Calculated properties

| formula | space group | system | theory | remark | result |
|---|---|---|---|---|---|
| orthorhombic HfWO4 | Cmmm | In_W, 1/4 substitution | WC | - | density of states N(E) averaged over approximately E_F ± 0.4 eV 0.466 states/eV per atom |
| hexagonal LaNiZn | P-62m | - | DFT-LDA | doubtful: it includes the strain energy of another functional's geometry | E_f -0.28 eV atom⁻¹ |
| tetragonal BaSrTe2 | P4/mmm | - | DFT (PBEsol) | - | mean clamped-ion dielectric constant 6.312; directionally averaged long-wavelength refractive index 2.512 |
| trigonal WAlN2 (11-20) | P3m1 | 9.0 Å thick film | vdW-DF-C09 | doubtful: it includes the strain energy of another functional's geometry | surface energy 1.77 J/m2 |
| hexagonal CoCu | P-6m2 | - | EAM (force field) | without LO-TO splitting | ω_max(Γ) 294 cm-1 |
| cubic In4As3P | P-43m | Ge_As, 1/12 substitution | LAK | doubtful: it includes the strain energy of another functional's geometry | substitution energy 1.63 eV |
| SnO2 | - | (100) thin film, around 7 angstroms thick, outermost oxygen swapped out for sulfur | PBE0@PBE | - | calculated band gap 1.77 eV |
| Sr2Al3InS8 | Pm | - | DFT (PBE) | - | average volume per atom 24.8 Å3/atom |
| hexagonal VNb2N3 | P-62m | - | PET-MAD-S 1.6 (machine-learned potential) | - | average volume per atom 10.2 Å3/atom |
| tetragonal Pb5S2Se2Te (100) | I4mm | 4.3 Å thick film | DFT (PBEsol) | - | EA 3.34 eV |
| cubic YB6 | Pm-3m | Hf_Y, 1/8 substitution | DFT (r2SCAN) | doubtful: it includes the strain energy of another functional's geometry | substitution energy 2.98 eV |
| Hg2Zn3S4Se | R3m | (11-20) surface, 4.0 Å film | DFT (PBEsol) | - | calculated band gap 1.94 eV |
| NiAs-type MnSb (10-10) | P63/mmc | 10.6 Å thick film | DFT (PBE) | - | net spin moment 1.66 μB per atom |
| In4Te2SeS | - | two-dimensional (2D) nanosheet | hybrid DFT (HSE06) | - | calculated band gap 1.96 eV |
| trigonal Cd2HgS2Se (11-20) | P3m1 | 8.6 Å thick film | DFT (PBE) | - | EA 4.57 eV |
| Y2TaNbO8 | P2 | - | DFT (r2SCAN) | doubtful: it includes the strain energy of another functional's geometry | mixing energy relative to YNbO4 and YTaO4 in the P2/c structure 0.308 meV per atom |
| CaCo2As2 | - | (101) thin film, ≈11-Å-thick layer with the outermost As substituted by Sb, indices in the ordered crystal's lattice basis | DFT (r2SCAN) | - | net spin moment 0.27 μB per atom |
| Ge7Si3 | Cm | As substituting for Si (site 2 of 3), 1 in 9 | DFT (PBEsol) | doubtful: it includes the strain energy of another functional's geometry | substitution energy 0.55 eV |
| trigonal SrAl2Si2 | P-3m1 | neutral Sr_i, 30-atom supercell, referenced to the pure elements | PET-MAD-S 1.6 (machine-learned potential) | - | formation energy 2.10 eV |
| rhombohedral Ca2F3Cl (11-20) | R3m | 5.9 Å thick film | DFT (PBE) | - | average nearest-neighbor distance ⟨d_NN⟩ 2.293 Å; z_max − z_min of the slab's atomic positions 4.755 Å; minimum interatomic distance 2.168 Å |
| SnWO4 | I41md | (110) surface, 4.8 Å film | DFT (r2SCAN) | - | average nearest-neighbor distance ⟨d_NN⟩ 1.829 Å; z_max − z_min of the slab's atomic positions 4.984 Å; minimum interatomic distance 1.735 Å |
| Na2BrCl | P4/mmm | (110) surface, 5.8 Å film | PBE+D3(BJ) | - | ionization potential 6.68 eV |
| orthorhombic TiGe2 (010) | Immm | 5.3 Å thick film | DFT (r2SCAN) | doubtful: it includes the strain energy of another functional's geometry | surface energy 1.44 J/m2 |
| orthorhombic AuCuAl4 (110) | Cmme | 11.0 Å thick film | DFT (r2SCAN) | doubtful: it includes the strain energy of another functional's geometry | surface energy 0.92 J/m2 |